Relaxed structures from a DFT study of the reaction N-H* + MoO2Cl2 → N-MoO2Cl* + HCl (first ligand exchange) on θ-TaN(0001), with a full layer of NH in the places of the next N

They can include metastable forms and reference structures, such as a clean host or a free molecule. Learned potentials proposed many of the starting structures, and made any amorphous part.

A slab (ClH11MoN48O2Ta48, net moment 0.9 μB), relaxed in r2SCAN+rVV10 with the first 36 atoms held:
111
Lattice="10.1499 0 0 -5.0749 8.79 0 0 0 27.5" pbc="T T F"
Ta 0 0 6
Ta 5.075 0 6
Ta 2.537 1.465 6
Ta 7.612 1.465 6
Ta 0 2.93 6
Ta 5.075 2.93 6
Ta -2.537 4.395 6
Ta 2.537 4.395 6
Ta 0 5.86 6
Ta 5.075 5.86 6
Ta -2.537 7.325 6
Ta 2.537 7.325 6
N 3.383 0 7.44
N 8.458 0 7.44
N 0.846 1.465 7.44
N 5.921 1.465 7.44
N -1.692 2.93 7.44
N 3.383 2.93 7.44
N 0.846 4.395 7.44
N 5.921 4.395 7.44
N -1.692 5.86 7.44
N 3.383 5.86 7.44
N -4.229 7.325 7.44
N 0.846 7.325 7.44
Ta 0 0 8.88
Ta 5.075 0 8.88
Ta 2.537 1.465 8.88
Ta 7.612 1.465 8.88
Ta 0 2.93 8.88
Ta 5.075 2.93 8.88
Ta -2.537 4.395 8.88
Ta 2.537 4.395 8.88
Ta 0 5.86 8.88
Ta 5.075 5.86 8.88
Ta -2.537 7.325 8.88
Ta 2.537 7.325 8.88
N 3.382 0 10.314
N 8.459 0 10.315
N 0.846 1.465 10.315
N 5.92 1.465 10.315
N -1.692 2.929 10.314
N 3.383 2.93 10.314
N 0.846 4.395 10.314
N 5.921 4.395 10.315
N -1.692 5.86 10.313
N 3.384 5.861 10.314
N -4.229 7.325 10.315
N 0.846 7.325 10.314
Ta 0.001 0.001 11.769
Ta 2.536 1.466 11.77
Ta 7.61 1.465 11.77
Ta -0.001 2.934 11.768
Ta 5.075 2.93 11.769
Ta -2.535 4.396 11.771
Ta 2.54 4.397 11.77
Ta -0.002 5.859 11.769
Ta 5.077 5.859 11.769
Ta -2.536 7.324 11.771
Ta 2.538 7.324 11.769
Ta -0.002 8.787 11.767
N 8.454 0.001 13.176
N 0.848 1.467 13.172
N 5.924 1.46 13.171
N 3.381 2.934 13.174
N 8.453 2.934 13.176
N 0.847 4.399 13.174
N 5.924 4.393 13.175
N -1.691 5.86 13.173
N 3.388 5.858 13.174
N -4.222 7.329 13.177
N 0.846 7.322 13.172
N -1.7 8.784 13.176
Ta 0.015 0.005 14.638
Ta 2.516 1.469 14.641
Ta 7.584 1.462 14.642
Ta 5.084 2.942 14.636
Ta 0.001 2.959 14.632
Ta 2.547 4.406 14.64
Ta 5.098 5.843 14.637
Ta 0.005 5.859 14.644
Ta 2.521 7.32 14.64
Ta -0.003 8.764 14.632
Ta -2.534 4.388 14.65
Ta -2.537 7.326 14.651
N 3.386 0.031 15.863
N 8.471 0 15.861
N 0.826 1.473 15.859
N 5.894 1.457 15.861
N 3.388 2.919 15.865
N 8.468 2.894 15.861
N 0.863 4.387 15.861
N 5.911 4.383 15.867
N -1.704 5.859 15.946
N 3.404 5.876 15.866
N 0.854 7.331 15.861
N 5.893 7.337 15.863
H 3.457 0.035 16.874
H 8.487 0.001 16.874
H 5.881 1.444 16.874
H 0.811 1.469 16.871
H -1.603 2.89 16.872
H 3.392 2.903 16.878
H 0.809 4.324 16.872
H 5.823 4.394 16.876
H 3.421 5.891 16.879
H 5.808 7.339 16.872
H 0.808 7.39 16.872
Mo -1.66 5.855 17.82
O -0.825 4.452 18.328
O -0.806 7.245 18.331
Cl 6.415 5.869 18.848
